VNbO4 (space group P-4m2, tetragonal); TPSS; DOS within ~0.2 eV of EF: 0.168 states/eV per atom; spin polarisation in the vicinity of the Fermi level: 73.84 %; maximum local spin moment: 1.749 μB
Co4Ga3Sn (space group P4/mmm, tetragonal), uniaxial strain ∥ [100]: +1.5%, transverse dimensions constant; DFT (PBEsol); DOS within ~0.2 eV of EF: 0.703 states/eV per atom; strain energy: 2.189 meV/atom; uniaxial stress (tension positive): 3.663 GPa
Ir2AlGa (space group Fm-3m, cubic); TM (remark: doubtful: the average over energy may be far from the value at the Fermi level itself, and can even change the other way); DOS within ~0.2 eV of EF: 0.383 states/eV per atom; mean carrier speed at the Fermi energy: 3.727 10⁵ m/s
SrIr2P2 (space group I4/mmm, tetragonal), under uniaxial strain of +1.5% in the [110] direction; rSCAN; DOS within ~0.2 eV of EF: 0.380 states/eV per atom
TaF3Cl (space group Pm-3m); DFT (r2SCAN) (remark: doubtful); DOS within ~0.2 eV of EF: 0.369 states/eV per atom
ZrIrSi (space group P-62m, hexagonal); r²SCAN+SOC; DOS within ~0.2 eV of EF: 0.421 states/eV per atom
HfTiV2N4 (space group Pmm2, orthorhombic), under uniaxial strain of +1.6% in the [001] direction; DFT (r2SCAN); DOS within ~0.2 eV of EF: 0.588 states/eV per atom; strain energy: 3.117 meV/atom; uniaxial stress (tension positive): 6.342 GPa
URhGa5 (space group P4/mmm, tetragonal), under uniaxial strain of +0.8% in the [100] direction; hybrid DFT (HSE06); DOS within ~0.2 eV of EF: 0.424 states/eV per atom; strain energy: 0.094 meV/atom; uniaxial stress (tension positive): 1.089 GPa
Ti4N3 (space group Cmmm); DFT (PBEsol); DOS within ~0.2 eV of EF: 0.512 states/eV per atom
CoNiCl6 (space group P-31m, trigonal), uniaxial strain ∥ [0001]: +3%, transverse dimensions constant; rev-vdW-DF2 (remark: doubtful: the average over energy may be far from the value at the Fermi level itself, and can even change the other way); DOS within ~0.2 eV of EF: 0.503 states/eV per atom
Fe4NiGa2 (space group R-3m); PBEsol+SOC; DOS within ~0.2 eV of EF: 0.464 states/eV per atom; maximum local spin moment: 2.185 μB; magnitude of the largest atomic orbital magnetic moment: 0.050 μB
SrAuBi (space group P-6m2, hexagonal); MS-PBEl; DOS within ~0.2 eV of EF: 0.269 states/eV per atom; mean carrier speed at the Fermi energy: 3.922 10⁵ m/s